First-principles data

## trigonal Ag3 Co5 Ir2 (P3m1, trigonal)
PBEsol results
DOS within ~0.2 eV of EF: 0.989 states/eV per atom
electron spin polarization in an energy window around EF: -22.51 %
highest spin moment of any atom: 1.708 μ_B

## tetragonal Ba1 Cd1 Ga2 Pt1 (I-4m2, tetragonal)
PET-OMat-S (machine-learned potential) results
remark: without LO-TO splitting
ω_max(Γ): 183 1/cm

## orthorhombic Hg8 Se1 Te7 (Pmm2, orthorhombic), biaxially strained by -1.2% in the (001) plane
Stillinger-Weber (force field) results
strain energy Es: 1.496 meV per atom
average in-plane normal stress (+ tensile, − compressive): -0.609 GPa

## rhombohedral Ag1 Mg4 Pd1 Pt2 (R-3m, rhombohedral)
PBEsol results
DOS within ~0.2 eV of EF: 0.331 states/eV per atom
Voigt–Reuss–Hill shear modulus: 28.31 GPa
VRH Young's modulus: 78.15 GPa
second-order elastic constant C11: 181.8 GPa
second-order elastic constant C12: 83.21 GPa
second-order elastic constant C13: 61.51 GPa

## Zr4Ti4CdAg3 (I4mm)
PBEsol results
mean atomic volume: 19 Å³ per atom

## alpha-quartz SiO2 (P3221, trigonal)
HSE06@PBE results
calculated band gap Eg: 7.7 eV
observed: band gap 8.9 eV (α-quartz)

## orthorhombic Al2 In1 P2 Sb1 (Imm2, orthorhombic)
PBE0 results
calculated minimum direct band gap: 1.911 eV

## tetragonal Cd1 Se1 Sn1 Te1 (P4/mmm, tetragonal), at 2 GPa
r2SCAN results
cell parameter a: 4.264 Å
c-axis lattice parameter: 5.868 Å
crystal density: 6.813 g/cm3
⟨dNN⟩: 2.934 Å
smallest first-neighbour distance of cadmium: 2.934 Å
longest Cd bond length in the first coordination shell: 3.015 Å

## tetragonal Al6 Mn1 Sr1 (P4/mmm, tetragonal)
PBEsol+SOC results
DOS within ~0.2 eV of EF: 0.501 states/eV per atom
highest spin moment of any atom: 2.402 μ_B
maximum absolute m_orb over all atomic sites: 0.023 μ_B

## tetragonal Fe1 Ge3 Ir4 Sr2 (P-4m2, tetragonal)
MGGAC results
net magnetization: 0.4 μ_B/atom

## hexagonal Al1 Au1 Sc1 (P-62c, hexagonal), biaxially strained by +1.6% in the (10-10) plane
HSE06 results
remark: doubtful: the k-mesh, or the interpolation on it, may be too coarse
strain energy Es: 5.365 meV per atom

## tetragonal Au4 Ti1 Zn3 (I41/amd, tetragonal)
LDA results
DOS within ~0.4 eV of EF: 0.549 states/eV per atom

## rhombohedral S1 Se1 Te2 Ti2 (R3m, rhombohedral)
rVV10 results
mean atomic volume: 25 Å³ per atom

## tetragonal Cu2 Mn1 Se4 Si1 (I-42m, tetragonal)
MACE-MPA-0 (machine-learned potential) results
Voigt–Reuss–Hill shear modulus: 18.97 GPa
VRH Young's modulus: 51.44 GPa
second-order elastic constant C11: 79.05 GPa
second-order elastic constant C12: 55.40 GPa
second-order elastic constant C13: 49.97 GPa
second-order elastic constant C33: 69.18 GPa

## CaCo2Sn2 (I4/mmm)
PET-OMat-S (machine-learned potential) results
mean atomic volume: 20 Å³ per atom

## 4H-Ag, uniaxial ε_[0001] = -3%, ε⊥ = 0
AM05 results
DOS within ~0.2 eV of EF: 0.275 states/eV per atom
average electron speed at the Fermi level: 13.49 10⁵ m/s

## Mn2Ni4SiGe (P4/mmm)
MS0 results
net magnetization: 1.2 μ_B/atom

## Ta3PdNi2 (P4/mmm)
PBEsol results
minimum optical phonon frequency ω_min at the Γ point (imaginary modes negative): 76.11 1/cm

## β-O, at 0.5 GPa
optB88-vdW results
highest spin moment of any atom: 1.000 μ_B

## hexagonal Al1 Fe1 Ga1 Ta6 (P-6, hexagonal), -0.5% uniaxial deformation along [0001]
r2SCAN results
calculated band gap Eg: 0.0 eV

## rhombohedral Hf2 Mg1 Pt4 Zn1 (R-3m, rhombohedral), +1.2% uniaxial deformation along [0001]
HSE06 results
DOS within ~0.2 eV of EF: 0.396 states/eV per atom
strain energy Es: 1.379 meV per atom
uniaxial tensile stress (negative in compression): 2.117 GPa

## SrCu3Si4O12 (Im-3)
B3PW91 results
calculated band gap Eg: 4.0 eV

## trigonal O2 Pb1 Sr1 (P-3m1, trigonal)
r²SCAN+rVV10 results
remark: doubtful: it includes the strain energy of another functional's geometry
ΔHf: -2.1 eV atom⁻¹

## tetragonal Ir1 O4 Sr2 (I4/mmm, tetragonal)
r2SCAN results
ΔHf: -2.2 eV atom⁻¹

## S1 Se3 Zr2, sheet
rSCAN results
calculated band gap Eg: 0.9 eV

## Sr2LuAsO6 (C2/m), on the lattice of Sr2LuSbO6
r2SCAN results
incompressibility: 110 GPa

## monoclinic As2 Ga6 N3 Sb1 (Cm, monoclinic)
r2SCAN results
DOS within ~0.4 eV of EF: 0.075 states/eV per atom

## triclinic Br2 I2 S1 W1 (P1, triclinic)
M05-2X results
calculated minimum direct band gap: 4.090 eV

## trigonal Cd1 Mg1 Se6 Zn4 (P3m1, trigonal), -0.75% uniaxial deformation along [1-100]
HSE06 results
mean lateral strain ε_lat: 0.234 %

## hexagonal Be1 Li1 P1 (P63/mmc, hexagonal)
r2SCAN results
conduction-band effective mass: 0.31 mₑ

## hexagonal Cs1 S4 Tl1 Y2 (P-6m2, hexagonal)
LDA results
remark: doubtful: it includes the strain energy of another functional's geometry
ΔHf: -1.8 eV atom⁻¹

## C15 PuNi2
r2SCAN results
ΔHf: -0.3 eV atom⁻¹